Calculated properties

LAK on r2SCAN geometries run on amorphous indium-zinc oxide (5:1 In:Zn), O atom (neighbours In at 2.08 Å (which has 4 O), In at 2.12 Å (6 O), Zn at 2.24 Å (5 O), In at 2.25 Å (6 O); 2.97 Å from the defect) at an O vacancy (charge +1; the missing O was bonded to 3 In; nearest metals In at 1.8 Å, In at 2.0 Å, In at 2.2 Å, In at 3.6 Å and In at 3.6 Å) (remark: not checked against measurements; a learned potential made the glass; this form is never the stable one in HSE06) finished: isotropic ¹⁷O hyperfine coupling = -25.3 MHz, principal ¹⁷O hyperfine value (smallest in size) = -14.4 MHz, principal ¹⁷O hyperfine value (middle in size) = -14.7 MHz, principal ¹⁷O hyperfine value (largest in size) = -46.7 MHz
ωB97M-V//ωB97X-D3(BJ) run on the gas-phase dissociation TaOCl3⁻ → TaOCl2⁻ + Cl (remark: not checked against measurements) finished: dissociation energy at 0 K = 4.57 eV